Relaxed structures from a DFT study of these cases:
- the reaction Sn(NMe3)* + NMe3(g) → Sn(NMe3)2* at a top Sn atom (originally bonded to 6 F) on SnF4(001)
- the reaction Sn(NMe3)2* + 4 F* → Sn vacancy + SnF4(NMe3)2(g) at a top Sn atom (originally bonded to 6 F) on SnF4(001)
- the reaction Sn* + 4 F* → Sn vacancy + SnF4(g) at a top Sn atom (originally bonded to 6 F) on SnF4(001)
- the reaction Sn* + 4 F* + 2 NMe3(g) → Sn vacancy + SnF4(NMe3)2(g) at a top Sn atom (originally bonded to 6 F) on SnF4(001)
- the etch reaction SnF4(s) + 2 NMe3(g) → SnF4(NMe3)2(g) of bulk SnF4 (I4/mmm)
- a top Sn atom (originally bonded to 6 F) carrying 1 NMe3 on SnF4(001)
- a top Sn atom (originally bonded to 6 F) carrying 2 NMe3 on SnF4(001)

They can include metastable forms and reference structures, such as a clean host or a free molecule. Learned potentials proposed many of the starting structures, and made any amorphous part.

A slab (C6F120H18N2Sn30), relaxed in r2SCAN+rVV10 with the first 40 atoms held:
176
Lattice="12.8433 0 0 0.0001 12.8432 0 0 0 30" pbc="T T F"
F 6.421 -0.001 6
F 2.568 1.284 6
F 11.558 2.568 6
F 7.705 3.852 6
F 3.853 5.136 6
F 0 6.421 6
F 8.99 7.705 6
F 5.137 8.99 6
F 1.284 10.274 6
F 10.274 11.558 6
Sn 6.421 -0.001 7.871
F 4.495 0.642 7.851
F 10.916 0.641 7.852
Sn 2.568 1.284 7.872
F 0.641 1.926 7.852
F 7.064 1.926 7.851
Sn 11.558 2.568 7.872
F 3.21 3.21 7.852
F 9.632 3.211 7.852
Sn 7.705 3.852 7.872
F 5.779 4.495 7.852
F 12.201 4.494 7.852
Sn 3.852 5.137 7.872
F 1.926 5.779 7.852
F 8.348 5.779 7.852
Sn -0.001 6.421 7.871
F 4.495 7.063 7.851
F 10.916 7.063 7.852
Sn 8.99 7.705 7.872
F 0.642 8.347 7.852
F 7.063 8.348 7.852
Sn 5.137 8.989 7.872
F 3.21 9.632 7.852
F 9.633 9.632 7.852
Sn 1.284 10.274 7.872
F 5.779 10.916 7.852
F 12.201 10.916 7.852
Sn 10.274 11.558 7.872
F 1.927 12.2 7.852
F 8.348 12.2 7.852
F 6.423 0.001 9.76
F 2.571 1.273 9.761
F 8.997 1.296 9.78
F 5.122 2.57 9.804
F 11.553 2.563 9.763
F 1.289 3.853 9.826
F 7.696 3.855 9.761
F 3.854 5.135 9.762
F 10.261 5.133 9.809
F 6.426 6.431 9.81
F 12.841 6.423 9.761
F 2.566 7.718 9.838
F 8.988 7.71 9.761
F 5.139 8.995 9.762
F 11.571 8.989 9.791
F 1.289 10.278 9.762
F 7.706 10.263 9.789
F 10.276 11.556 9.762
F 0.013 12.838 9.796
F 3.846 11.548 9.862
F 4.528 0.635 11.737
F 10.904 0.616 11.692
Sn 8.995 1.292 11.67
F 0.655 1.915 11.697
F 7.054 1.913 11.697
Sn 5.128 2.578 11.693
F 3.19 3.16 11.726
F 9.568 3.232 11.701
Sn 1.275 3.852 11.718
F 5.783 4.496 11.701
F 12.192 4.496 11.69
Sn 10.271 5.143 11.699
F 1.931 5.768 11.718
F 8.348 5.814 11.718
Sn 6.417 6.426 11.7
F 4.496 7.079 11.702
F 10.901 7.07 11.694
Sn 2.567 7.7 11.729
F 0.651 8.358 11.72
F 7.054 8.357 11.738
Sn 11.568 8.987 11.681
F 9.64 9.623 11.689
Sn 7.721 10.269 11.679
F 5.804 10.936 11.723
F 12.231 10.91 11.692
F 8.34 12.212 11.679
Sn 0.004 12.841 11.684
F 3.213 9.632 11.784
Sn 3.861 11.553 11.753
F 1.938 12.201 11.767
F 0.011 0.031 13.564
F 8.884 1.241 13.553
F 5.195 2.538 13.575
F 11.393 2.56 13.609
F 1.241 3.797 13.598
F 10.28 5.153 13.58
F 6.325 6.441 13.579
F 2.595 7.674 13.608
F 11.544 8.982 13.558
F 7.759 10.354 13.556
F 3.982 11.583 13.632
F 3.773 4.945 13.749
F 0 6.427 13.744
F 10.487 11.49 13.824
F 7.718 4.125 13.866
F 1.206 10.277 13.945
F 2.759 1.131 14.032
F 8.836 7.615 13.953
F 5.212 9.183 14.032
H 5.833 1.015 15.125
H 7.404 1.799 15.247
H 6.851 11.743 15.152
H 8.422 12.521 15.24
F 0.5 1.916 15.405
F 10.694 0.626 15.543
Sn 11.389 2.548 15.505
F 12.063 4.475 15.548
F 4.441 6.964 15.494
F 9.437 3.14 15.594
F 5.739 4.359 15.634
Sn 3.811 5.022 15.639
Sn 12.793 6.4 15.639
F 9.562 9.758 15.632
Sn 7.838 4.561 15.704
F 1.842 5.546 15.671
F 11.056 7.445 15.653
Sn 10.885 11.368 15.672
C 6.56 1.412 15.825
Sn 8.974 7.791 15.833
F 1.025 8.11 15.79
Sn 1.239 10.189 15.837
C 7.613 12.093 15.841
Sn 2.355 1.166 15.875
F 3.188 3.053 15.874
Sn 5.124 8.868 15.892
F 7.151 8.929 15.906
F 3.164 9.422 15.887
F 2.34 11.961 15.854
F 12.787 11.974 15.945
F 9.465 5.687 16
F 7.244 6.476 15.987
F 12.059 9.75 15.976
H 6.101 2.18 16.442
H 7.95 11.273 16.468
F 5.16 10.836 16.619
N 7.06 0.325 16.695
F 4.125 0.56 16.772
H 8.938 1.224 17.022
F 11.449 2.5 17.385
F 7.64 3.922 17.465
F 3.867 5.151 17.512
F 12.719 6.249 17.511
F 10.317 11.595 17.455
C 8.113 0.847 17.622
F 1.692 1.333 17.63
F 9.094 7.917 17.699
F 5.141 8.272 17.679
F 1.301 10.207 17.728
Sn 5.505 12.384 18.005
H 8.464 0.035 18.25
H 7.694 1.654 18.214
H 3.388 9.948 18.552
H 2.282 12.087 18.644
F 6.837 11.225 18.788
F 5.542 1.202 18.99
H 4.877 9.677 19.496
C 3.916 10.182 19.47
C 2.828 12.361 19.54
H 3.002 0.59 19.566
N 4.129 11.648 19.566
H 3.3 9.869 20.316
H 2.248 12.053 20.413
H 5.775 11.437 20.879
C 4.813 11.941 20.86
H 4.945 0.17 20.964
H 4.176 11.56 21.661

A slab (C6F120H18N2Sn30), relaxed in r2SCAN+rVV10 with the first 40 atoms held:
176
Lattice="12.8433 0 0 0.0001 12.8432 0 0 0 30" pbc="T T F"
F 6.421 -0.001 6
F 2.568 1.284 6
F 11.558 2.568 6
F 7.705 3.852 6
F 3.853 5.136 6
F 0 6.421 6
F 8.99 7.705 6
F 5.137 8.99 6
F 1.284 10.274 6
F 10.274 11.558 6
Sn 6.421 -0.001 7.871
F 4.495 0.642 7.851
F 10.916 0.641 7.852
Sn 2.568 1.284 7.872
F 0.641 1.926 7.852
F 7.064 1.926 7.851
Sn 11.558 2.568 7.872
F 3.21 3.21 7.852
F 9.632 3.211 7.852
Sn 7.705 3.852 7.872
F 5.779 4.495 7.852
F 12.201 4.494 7.852
Sn 3.852 5.137 7.872
F 1.926 5.779 7.852
F 8.348 5.779 7.852
Sn -0.001 6.421 7.871
F 4.495 7.063 7.851
F 10.916 7.063 7.852
Sn 8.99 7.705 7.872
F 0.642 8.347 7.852
F 7.063 8.348 7.852
Sn 5.137 8.989 7.872
F 3.21 9.632 7.852
F 9.633 9.632 7.852
Sn 1.284 10.274 7.872
F 5.779 10.916 7.852
F 12.201 10.916 7.852
Sn 10.274 11.558 7.872
F 1.927 12.2 7.852
F 8.348 12.2 7.852
F 6.423 0.002 9.76
F 2.573 1.275 9.761
F 8.992 1.294 9.773
F 5.121 2.568 9.806
F 11.552 2.562 9.763
F 1.29 3.856 9.84
F 7.696 3.85 9.762
F 3.855 5.134 9.762
F 10.254 5.126 9.809
F 6.433 6.428 9.823
F 12.839 6.424 9.762
F 2.562 7.716 9.842
F 8.989 7.711 9.761
F 5.138 8.996 9.762
F 11.577 8.991 9.761
F 1.289 10.278 9.762
F 7.698 10.268 9.788
F 10.274 11.557 9.762
F 0.015 12.838 9.798
F 3.847 11.552 9.87
Sn 11.568 8.985 11.648
F 4.525 0.639 11.749
F 10.905 0.621 11.685
Sn 8.994 1.291 11.661
F 0.662 1.913 11.698
F 7.053 1.911 11.705
Sn 5.126 2.58 11.695
F 3.192 3.174 11.739
F 9.572 3.23 11.705
Sn 1.272 3.853 11.732
F 5.78 4.496 11.703
F 12.19 4.492 11.691
Sn 10.269 5.142 11.699
F 1.935 5.767 11.732
F 8.347 5.813 11.73
Sn 6.415 6.426 11.714
F 4.495 7.079 11.692
F 10.899 7.066 11.669
Sn 2.569 7.699 11.734
F 0.652 8.355 11.718
F 7.049 8.357 11.739
F 9.639 9.623 11.664
Sn 7.72 10.267 11.678
F 5.803 10.935 11.733
F 12.231 10.909 11.686
F 8.335 12.212 11.688
Sn 0.003 12.841 11.687
F 3.217 9.632 11.784
Sn 3.86 11.554 11.762
F 1.939 12.21 11.773
F 8.904 1.255 13.546
F 11.526 8.958 13.52
F 0 0.041 13.568
F 5.185 2.56 13.577
F 11.441 2.569 13.622
F 1.247 3.785 13.613
F 10.278 5.156 13.581
F 6.297 6.444 13.591
F 2.621 7.676 13.612
F 7.76 10.332 13.555
F 3.98 11.586 13.639
F -0.001 6.385 13.733
F 3.774 4.987 13.821
F 10.454 11.489 13.79
F 7.696 4.134 13.878
F 1.235 10.314 13.913
F 8.784 7.615 13.977
F 2.774 1.135 14.107
F 5.212 9.191 14.126
H 5.832 1.046 15.099
H 6.826 11.774 15.093
H 8.416 12.515 15.13
H 7.408 1.827 15.158
F 10.712 0.625 15.505
F 0.518 1.914 15.508
Sn 11.397 2.551 15.516
F 9.447 3.15 15.573
F 12.07 4.473 15.578
Sn 12.78 6.408 15.628
F 11.035 7.438 15.621
F 9.519 9.757 15.627
Sn 10.857 11.366 15.637
F 5.73 4.371 15.68
Sn 7.837 4.56 15.716
Sn 3.806 5.046 15.71
F 1.837 5.562 15.716
F 4.46 7 15.662
F 1.009 8.112 15.695
C 6.587 1.442 15.77
F 12.015 9.74 15.828
Sn 1.199 10.192 15.804
C 7.616 12.11 15.758
Sn 8.959 7.79 15.854
F 3.125 9.461 15.924
F 2.33 11.959 15.908
F 12.766 11.961 15.936
Sn 2.374 1.164 15.951
F 3.159 3.069 15.951
F 9.462 5.684 16.009
F 7.241 6.472 16.013
Sn 5.091 8.938 15.994
F 7.114 8.918 16.035
H 6.15 2.209 16.402
H 7.948 11.283 16.378
N 7.113 0.356 16.623
F 5.158 10.938 16.603
F 4.17 0.616 16.828
H 9.028 1.185 16.871
F 11.411 2.484 17.397
F 10.321 11.581 17.429
C 8.208 0.866 17.506
F 7.655 3.924 17.479
F 12.699 6.3 17.503
F 3.856 5.136 17.586
F 1.755 1.199 17.737
F 9.126 7.905 17.717
F 1.057 10.055 17.681
F 4.982 8.545 17.841
Sn 5.61 12.453 18.004
H 7.839 1.706 18.081
H 8.545 0.062 18.152
H 2.492 11.765 18.325
H 3.399 10.223 18.447
F 6.942 11.244 18.695
F 5.822 1.257 18.986
C 3.037 11.097 18.98
H 3.176 0.858 19.569
N 4.18 11.834 19.565
H 2.373 10.773 19.782
H 5.211 10.044 20.028
C 3.65 0.187 20.281
C 4.884 10.948 20.534
H 4.459 0.7 20.789
H 5.745 11.466 20.949
H 2.906 12.678 20.999
H 4.176 10.701 21.328

A slab (C6F120H18N2Sn30), relaxed in r2SCAN+rVV10 with the first 40 atoms held:
176
Lattice="12.8433 0 0 0.0001 12.8432 0 0 0 30" pbc="T T F"
F 6.421 -0.001 6
F 2.568 1.284 6
F 11.558 2.568 6
F 7.705 3.852 6
F 3.853 5.136 6
F 0 6.421 6
F 8.99 7.705 6
F 5.137 8.99 6
F 1.284 10.274 6
F 10.274 11.558 6
Sn 6.421 -0.001 7.871
F 4.495 0.642 7.851
F 10.916 0.641 7.852
Sn 2.568 1.284 7.872
F 0.641 1.926 7.852
F 7.064 1.926 7.851
Sn 11.558 2.568 7.872
F 3.21 3.21 7.852
F 9.632 3.211 7.852
Sn 7.705 3.852 7.872
F 5.779 4.495 7.852
F 12.201 4.494 7.852
Sn 3.852 5.137 7.872
F 1.926 5.779 7.852
F 8.348 5.779 7.852
Sn -0.001 6.421 7.871
F 4.495 7.063 7.851
F 10.916 7.063 7.852
Sn 8.99 7.705 7.872
F 0.642 8.347 7.852
F 7.063 8.348 7.852
Sn 5.137 8.989 7.872
F 3.21 9.632 7.852
F 9.633 9.632 7.852
Sn 1.284 10.274 7.872
F 5.779 10.916 7.852
F 12.201 10.916 7.852
Sn 10.274 11.558 7.872
F 1.927 12.2 7.852
F 8.348 12.2 7.852
F 6.423 0.001 9.76
F 2.571 1.273 9.761
F 8.998 1.296 9.779
F 5.122 2.57 9.801
F 11.553 2.563 9.763
F 1.289 3.852 9.824
F 7.696 3.855 9.761
F 3.854 5.135 9.762
F 10.261 5.133 9.806
F 6.426 6.431 9.808
F 12.841 6.423 9.762
F 2.567 7.718 9.836
F 8.988 7.71 9.761
F 5.139 8.995 9.762
F 11.571 8.989 9.79
F 1.289 10.278 9.762
F 7.706 10.263 9.788
F 10.276 11.556 9.762
F 0.013 12.838 9.795
F 3.847 11.547 9.861
F 4.528 0.635 11.736
F 10.904 0.615 11.692
Sn 8.995 1.293 11.668
F 0.655 1.915 11.696
F 7.054 1.913 11.696
Sn 5.128 2.578 11.691
F 3.19 3.16 11.724
F 9.569 3.232 11.7
Sn 1.275 3.852 11.716
F 5.784 4.496 11.699
F 12.193 4.496 11.689
Sn 10.271 5.143 11.697
F 1.93 5.768 11.717
F 8.349 5.814 11.717
Sn 6.417 6.427 11.698
F 4.496 7.079 11.701
F 10.901 7.069 11.692
Sn 2.567 7.7 11.727
F 0.651 8.358 11.719
F 7.055 8.357 11.737
Sn 11.568 8.987 11.68
F 9.64 9.624 11.688
Sn 7.721 10.27 11.677
F 5.805 10.936 11.722
F 12.231 10.91 11.693
F 8.34 12.212 11.679
Sn 0.004 12.841 11.683
F 3.213 9.632 11.783
Sn 3.861 11.553 11.752
F 1.938 12.2 11.766
F 0.011 0.031 13.564
F 8.884 1.242 13.552
F 5.195 2.539 13.573
F 11.393 2.56 13.608
F 1.242 3.798 13.596
F 10.281 5.153 13.578
F 6.326 6.441 13.577
F 2.595 7.674 13.606
F 11.543 8.981 13.557
F 7.761 10.354 13.555
F 3.982 11.583 13.63
F 3.775 4.947 13.745
F -0.001 6.428 13.743
F 10.487 11.491 13.825
F 7.719 4.125 13.864
F 1.206 10.277 13.942
F 2.758 1.131 14.026
F 8.838 7.617 13.952
F 5.215 9.184 14.031
H 5.836 1.019 15.122
H 7.407 1.802 15.247
H 6.852 11.745 15.151
H 8.423 12.524 15.238
F 0.5 1.917 15.403
F 10.693 0.627 15.543
Sn 11.389 2.55 15.503
F 12.063 4.477 15.545
F 4.442 6.965 15.493
F 9.438 3.141 15.593
F 5.74 4.359 15.632
Sn 3.812 5.023 15.635
Sn 12.795 6.401 15.637
F 9.563 9.759 15.634
Sn 7.838 4.563 15.701
F 1.843 5.547 15.667
F 11.058 7.446 15.656
Sn 10.886 11.37 15.673
C 6.562 1.415 15.824
Sn 8.976 7.792 15.832
F 1.027 8.11 15.789
Sn 1.241 10.189 15.834
F 2.341 11.962 15.849
C 7.615 12.096 15.84
Sn 2.356 1.167 15.87
F 3.189 3.053 15.869
Sn 5.126 8.869 15.891
F 7.153 8.931 15.906
F 3.166 9.424 15.884
F 12.788 11.977 15.947
F 9.466 5.688 15.996
F 7.245 6.478 15.985
F 12.061 9.751 15.973
H 6.102 2.182 16.44
H 7.952 11.276 16.466
F 5.162 10.837 16.619
N 7.062 0.327 16.693
F 4.126 0.56 16.764
H 8.937 1.231 17.022
F 11.45 2.502 17.383
F 7.642 3.926 17.463
F 3.866 5.151 17.509
F 12.724 6.248 17.509
F 10.319 11.596 17.456
C 8.114 0.849 17.621
F 1.695 1.335 17.626
F 9.093 7.916 17.699
F 5.141 8.273 17.678
F 1.305 10.206 17.726
Sn 5.504 12.388 18.002
H 8.468 0.035 18.246
H 7.692 1.652 18.217
H 3.397 9.944 18.557
H 2.282 12.081 18.633
F 6.836 11.233 18.792
F 5.536 1.209 18.982
H 4.888 9.686 19.501
C 3.924 10.185 19.473
C 2.822 12.357 19.531
H 2.989 0.587 19.559
N 4.128 11.653 19.563
H 3.31 9.872 20.321
H 2.241 12.045 20.402
H 5.772 11.458 20.882
C 4.807 11.956 20.858
H 4.932 0.187 20.956
H 4.17 11.575 21.659

A slab (C6F120H18N2Sn30), relaxed in r2SCAN+rVV10 with the first 40 atoms held:
176
Lattice="12.8433 0 0 0.0001 12.8432 0 0 0 30" pbc="T T F"
F 6.421 -0.001 6
F 2.568 1.284 6
F 11.558 2.568 6
F 7.705 3.852 6
F 3.853 5.136 6
F 0 6.421 6
F 8.99 7.705 6
F 5.137 8.99 6
F 1.284 10.274 6
F 10.274 11.558 6
Sn 6.421 -0.001 7.871
F 4.495 0.642 7.851
F 10.916 0.641 7.852
Sn 2.568 1.284 7.872
F 0.641 1.926 7.852
F 7.064 1.926 7.851
Sn 11.558 2.568 7.872
F 3.21 3.21 7.852
F 9.632 3.211 7.852
Sn 7.705 3.852 7.872
F 5.779 4.495 7.852
F 12.201 4.494 7.852
Sn 3.852 5.137 7.872
F 1.926 5.779 7.852
F 8.348 5.779 7.852
Sn -0.001 6.421 7.871
F 4.495 7.063 7.851
F 10.916 7.063 7.852
Sn 8.99 7.705 7.872
F 0.642 8.347 7.852
F 7.063 8.348 7.852
Sn 5.137 8.989 7.872
F 3.21 9.632 7.852
F 9.633 9.632 7.852
Sn 1.284 10.274 7.872
F 5.779 10.916 7.852
F 12.201 10.916 7.852
Sn 10.274 11.558 7.872
F 1.927 12.2 7.852
F 8.348 12.2 7.852
F 6.423 0 9.76
F 2.572 1.273 9.761
F 8.997 1.296 9.78
F 5.123 2.57 9.803
F 11.554 2.563 9.763
F 1.289 3.853 9.825
F 7.696 3.855 9.761
F 3.854 5.135 9.762
F 10.262 5.134 9.808
F 6.426 6.431 9.809
F 12.841 6.423 9.762
F 2.567 7.718 9.837
F 8.988 7.71 9.761
F 5.139 8.994 9.762
F 11.571 8.988 9.791
F 1.289 10.278 9.762
F 7.706 10.263 9.789
F 10.276 11.556 9.762
F 0.013 12.838 9.795
F 3.847 11.547 9.862
F 4.529 0.635 11.737
F 10.905 0.615 11.692
Sn 8.995 1.292 11.669
F 0.656 1.915 11.696
F 7.054 1.912 11.697
Sn 5.128 2.578 11.692
F 3.191 3.16 11.725
F 9.569 3.232 11.7
Sn 1.276 3.852 11.717
F 5.784 4.495 11.7
F 12.193 4.495 11.69
Sn 10.271 5.143 11.698
F 1.931 5.768 11.718
F 8.349 5.814 11.718
Sn 6.417 6.426 11.699
F 4.496 7.079 11.701
F 10.901 7.069 11.694
Sn 2.567 7.699 11.728
F 0.651 8.358 11.72
F 7.055 8.357 11.737
Sn 11.569 8.987 11.68
F 9.641 9.624 11.689
Sn 7.721 10.269 11.678
F 5.805 10.936 11.723
F 12.231 10.91 11.693
F 8.34 12.212 11.68
Sn 0.005 12.84 11.683
F 3.213 9.632 11.784
Sn 3.862 11.553 11.753
F 1.938 12.2 11.766
F 0.011 0.031 13.564
F 8.885 1.242 13.553
F 5.195 2.539 13.574
F 11.394 2.559 13.608
F 1.242 3.798 13.597
F 10.281 5.152 13.579
F 6.327 6.441 13.578
F 2.596 7.674 13.607
F 11.544 8.983 13.558
F 7.76 10.353 13.555
F 3.982 11.583 13.631
F 3.776 4.947 13.746
F 0 6.428 13.743
F 10.487 11.491 13.825
F 7.719 4.124 13.864
F 1.207 10.277 13.943
F 2.759 1.131 14.028
F 8.839 7.615 13.952
F 5.213 9.184 14.03
H 5.837 1.016 15.122
H 7.408 1.8 15.245
H 6.855 11.743 15.151
H 8.426 12.523 15.24
F 0.501 1.915 15.404
F 10.695 0.626 15.544
Sn 11.391 2.549 15.504
F 12.065 4.476 15.546
F 4.443 6.965 15.493
F 9.439 3.14 15.594
F 5.741 4.359 15.633
Sn 3.813 5.023 15.636
Sn 12.796 6.401 15.638
F 9.563 9.758 15.633
Sn 7.84 4.562 15.702
F 1.844 5.547 15.668
F 11.058 7.445 15.656
Sn 10.886 11.367 15.673
C 6.563 1.413 15.823
Sn 8.976 7.791 15.832
F 1.027 8.11 15.79
Sn 1.24 10.19 15.835
C 7.617 12.095 15.841
Sn 2.357 1.168 15.871
F 3.191 3.053 15.87
Sn 5.126 8.869 15.89
F 7.152 8.93 15.905
F 3.166 9.424 15.886
F 2.341 11.962 15.851
F 12.788 11.974 15.947
F 9.466 5.687 15.999
F 7.246 6.477 15.986
F 12.06 9.749 15.975
H 6.103 2.181 16.439
H 7.954 11.275 16.468
F 5.163 10.837 16.619
N 7.063 0.327 16.694
F 4.128 0.56 16.765
H 8.939 1.228 17.022
F 11.451 2.501 17.384
F 7.642 3.924 17.463
F 3.867 5.152 17.509
F 12.724 6.248 17.51
F 10.319 11.595 17.456
C 8.115 0.85 17.621
F 1.697 1.337 17.628
F 9.092 7.916 17.699
F 5.143 8.274 17.678
F 1.304 10.207 17.727
Sn 5.506 12.387 18.003
H 8.467 0.037 18.249
H 7.694 1.655 18.213
H 3.396 9.945 18.555
H 2.283 12.081 18.636
F 6.838 11.23 18.79
F 5.54 1.207 18.984
H 4.886 9.683 19.498
C 3.924 10.184 19.472
C 2.826 12.358 19.533
H 2.996 0.588 19.557
N 4.13 11.651 19.563
H 3.31 9.871 20.32
H 2.246 12.049 20.405
H 5.775 11.452 20.881
C 4.81 11.951 20.858
H 4.938 0.182 20.958
H 4.174 11.571 21.659

A slab (C6F120H18N2Sn30), relaxed in r2SCAN+rVV10 with the first 40 atoms held:
176
Lattice="12.8433 0 0 0.0001 12.8432 0 0 0 30" pbc="T T F"
F 6.421 -0.001 6
F 2.568 1.284 6
F 11.558 2.568 6
F 7.705 3.852 6
F 3.853 5.136 6
F 0 6.421 6
F 8.99 7.705 6
F 5.137 8.99 6
F 1.284 10.274 6
F 10.274 11.558 6
Sn 6.421 -0.001 7.871
F 4.495 0.642 7.851
F 10.916 0.641 7.852
Sn 2.568 1.284 7.872
F 0.641 1.926 7.852
F 7.064 1.926 7.851
Sn 11.558 2.568 7.872
F 3.21 3.21 7.852
F 9.632 3.211 7.852
Sn 7.705 3.852 7.872
F 5.779 4.495 7.852
F 12.201 4.494 7.852
Sn 3.852 5.137 7.872
F 1.926 5.779 7.852
F 8.348 5.779 7.852
Sn -0.001 6.421 7.871
F 4.495 7.063 7.851
F 10.916 7.063 7.852
Sn 8.99 7.705 7.872
F 0.642 8.347 7.852
F 7.063 8.348 7.852
Sn 5.137 8.989 7.872
F 3.21 9.632 7.852
F 9.633 9.632 7.852
Sn 1.284 10.274 7.872
F 5.779 10.916 7.852
F 12.201 10.916 7.852
Sn 10.274 11.558 7.872
F 1.927 12.2 7.852
F 8.348 12.2 7.852
F 6.421 0.001 9.759
F 2.572 1.286 9.763
F 11.556 2.56 9.761
F 1.281 3.844 9.804
F 7.7 3.842 9.762
F 3.851 5.126 9.759
F 10.275 5.136 9.799
F 6.428 6.409 9.768
F 12.842 6.422 9.761
F 2.554 7.705 9.765
F 8.995 7.711 9.76
F 5.139 9.001 9.762
F 11.543 9.003 9.829
F 1.278 10.278 9.761
F 7.739 10.305 9.828
F 3.843 11.598 9.827
F 10.275 11.56 9.762
F 0.018 12.835 9.834
F 8.965 1.257 9.863
F 5.141 2.535 9.855
F 4.484 7.035 11.616
F 7.088 8.338 11.632
F 3.175 9.64 11.639
F 10.908 0.612 11.709
F 0.638 1.927 11.715
Sn 5.134 2.571 11.743
F 3.213 3.228 11.704
F 9.626 3.217 11.679
Sn 1.282 3.85 11.693
F 5.785 4.5 11.688
F 12.202 4.501 11.692
Sn 10.271 5.137 11.689
F 1.929 5.782 11.681
F 8.348 5.793 11.676
Sn 6.422 6.419 11.657
F 10.905 7.066 11.687
Sn 2.565 7.703 11.655
F 0.642 8.337 11.692
Sn 11.557 8.989 11.718
Sn 7.707 10.272 11.717
F 12.205 10.908 11.722
F 5.799 10.977 11.671
Sn 3.851 11.556 11.716
Sn 12.842 12.839 11.723
F 4.544 0.618 11.808
Sn 8.995 1.286 11.752
F 7.044 1.875 11.784
F 9.627 9.643 11.759
F 1.939 12.203 11.756
F 8.302 12.208 11.819
F 5.116 8.96 13.327
F 2.634 7.719 13.549
F 2.607 1.296 13.627
F 9.008 1.338 13.635
F 11.509 2.567 13.587
F 5.136 2.652 13.626
F 1.308 3.909 13.579
F 7.749 3.946 13.589
F 10.291 5.165 13.577
F 0.019 6.45 13.624
F 6.375 6.487 13.55
F 8.934 7.677 13.63
F 11.559 8.934 13.604
F 1.284 10.226 13.629
F 7.538 10.207 13.608
F 3.956 11.412 13.61
F 12.831 12.83 13.606
F 3.897 5.241 13.674
F 10.254 11.522 13.72
Sn 5.091 9.043 15.196
F 0.689 1.932 15.367
Sn 2.651 1.251 15.535
Sn 11.612 2.517 15.475
Sn 7.734 3.763 15.482
F 12.229 4.48 15.477
Sn 12.826 6.406 15.509
Sn 8.933 7.671 15.517
F 6.939 8.261 15.521
F 3.165 9.52 15.512
Sn 1.196 10.291 15.517
F 12.133 10.888 15.543
F 1.874 12.179 15.527
F 10.934 0.638 15.619
F 7.09 1.998 15.642
F 3.221 3.268 15.621
F 9.721 3.315 15.63
F 5.838 4.608 15.609
Sn 3.883 5.163 15.555
F 8.346 5.718 15.576
F 1.956 5.843 15.582
F 10.868 7.009 15.6
F 0.597 8.333 15.587
F 9.616 9.547 15.598
Sn 10.116 11.576 15.623
F 4.425 0.599 15.731
F 4.505 7.199 15.684
F 8.293 12.094 15.721
F 5.536 10.321 16.486
H 5.528 2.429 17.179
H 6.903 0.514 17.299
F 11.807 2.627 17.346
F 2.265 1.357 17.393
F 3.898 5.252 17.433
F 12.8 6.347 17.392
F 8.826 7.638 17.397
F 1.329 10.226 17.39
F 7.706 3.985 17.461
F 10.431 11.443 17.481
H 10.422 4.438 17.944
F 9.1 1.819 18.051
H 4.244 1.849 18.247
C 5.2 2.373 18.213
H 5.58 12.582 18.196
C 6.506 0.311 18.288
H 5.098 3.363 18.65
H 9.319 5.674 18.617
C 10.149 5.005 18.83
H 7.237 12.597 18.871
N 6.2 1.59 18.988
H 11.015 5.588 19.155
Sn 8.024 2.792 19.326
H 11.128 2.543 19.351
N 9.763 4.06 19.905
F 6.862 4.177 20.024
H 4.686 0.739 20.169
C 10.905 3.157 20.217
C 5.614 1.294 20.323
H 11.772 3.773 20.466
H 5.404 2.231 20.835
H 6.316 0.707 20.907
F 8.386 1.776 20.937
H 8.629 5.539 20.899
H 10.633 2.528 21.06
C 9.416 4.828 21.128
H 10.311 5.351 21.473
H 9.073 4.138 21.895
